Calculated properties

With r2SCAN, we obtain for Ru at the Σ17 (410)[001] symmetric tilt grain boundary in fcc Cu (substituting for Cu 3.2 Å from the boundary plane, one solute atom per 0.79 nm²) (remark: this method missed its lab check) a segregation energy ΔE_seg from a bulk Cu substitutional site (negative if bound) of 0.03 eV.

With r2SCAN, we obtain for V at the coincidence interface of Cu(111) with Ti-terminated TiN(111) (one solute atom per 0.66 nm², matched at 4:3 surface cells, rotated by 30°, TiN strained by -2.4% and -2.4%) (remark: not checked against measurements; an idealized interface, with no sites tried inside the TiN) an E_seg at the most favorable segregation site, relative to a substitutional site in bulk Cu (negative if bound) of -0.43 eV.